DFT results

[PBEsol] CuRh₃Y₂ in R3̄m: electrical resistivity at 300 K = 27.5 μΩ·cm
[r2SCAN] AlZn₂Y₃Mg₃ in P6̄2m: electrical resistivity at 300 K = 38.3 μΩ·cm